Simulation summary

[PBE0-D3(BJ)//ωB97X-D3(BJ)] homogeneous gas reaction in which TiI4 and In(CH3)3 swap ligands to yield Ti(CH3)I3 and In(CH3)2I (remark: not checked against measurements; part of the path wasn't followed, so the barrier may be higher): enthalpy of activation at 298 K measured from the separated reactants along the singlet path = 3.5 kJ/mol
[r2SCAN-D4//ωB97X-D3(BJ)] gas-phase ligand exchange Mo((CH3)3CN)2Cl2 + AlH3 → MoH((CH3)3CN)2Cl + AlH2Cl (remark: not checked against measurements): H(TS) − ΣH(isolated starting reactants) at 298 K for step 2 of 2 on the singlet path = -101.9 kJ/mol